Simulation summary

Compound	Case	Functional	Remark	Result
polar orthorhombic Hf₀.₅Zr₀.₅O₂ (space group 29) with cation-site Ga at 6.25% and compensating O vacancies on 1.56% of the O sublattice	(001) film at +2% biaxial strain, one quasi-random Hf15Zr15Ga2O63 cell	r²SCAN+rVV10	not checked against measurements	unit-cell parameter a 5.348 Å; unit-cell parameter b 5.127 Å; unit-cell dimension along the c axis 5.004 Å
the reaction IrCl* → Ir* + Cl* on Ir(111) precovered with 7.8 CO per nm²	1.03 nm² cell	r²SCAN+rVV10//rev-vdW-DF2	the same calculation in rev-vdW-DF2 missed its lab check on clean surfaces' barriers; the layer rearranges into a higher form than its reference, and a lower one may exist	activation energy from the adsorbed reactant 1.32 eV; reverse reaction barrier with respect to separately adsorbed products 0.56 eV; TS energy shift, covered minus clean surface, gas-referenced 0.86 eV